crystal & space group & theory & energy given off on taking up solid Al [eV per Al atom] & mass that the first step takes up as Al [%] \\
\hline
Ta3AlC2 & P63/mmc & r²SCAN & 0.16 & 3.6 \\